Crystal  Space group  Theory  Result
KSb<sub>2</sub>O<sub>4</sub>H<sub>2</sub>Te<sub>2</sub>  R-3  r²SCAN  d<sub>NN</sub>(O–H) 0.98 Å; d<sub>NN</sub>(Sb–O) 2.00 Å; d<sub>NN</sub>(K–O) 2.75 Å; nearest-neighbour Te–Te distance 2.80 Å
FrKI<sub>2</sub>  R-3m  r²SCAN shifted to the HSE06 gap + spin-orbit coupling  RI (long-wavelength limit) 1.74; electronic part of the relative permittivity (ε<sub>el</sub>) 3.01; refractive index at 589 nm 1.78; optical anisotropy Δn in the long-wavelength limit 0.011; optical birefringence at 589 nm 0.013; Abbe number (ν<sub>d</sub>) 25
C24H31BN9Tl  R3m  r²SCAN+rVV10  V<sub>zz</sub> at the Tl nucleus -14.3 ×10²¹ V/m²; thallium electric field gradient (EFG) asymmetry parameter 0.00; V<sub>zz</sub> at the B nucleus -1.32 ×10²¹ V/m²; boron electric field gradient (EFG) asymmetry parameter 0.00; B NQCC (absolute value) 1.29 MHz; frequency of the uppermost B NQR line 0.646 MHz
CsO<sub>3</sub>  P2<sub>1</sub>/c  r²SCAN  net magnetic moment μ 0.0 μB per atom